Simulation summary

- SrCa2Te3 (space group P-3m1): PET-OMAD-S (machine-learned potential) (remark: without LO-TO splitting) highest-frequency Γ mode without LO–TO splitting 217 cm-1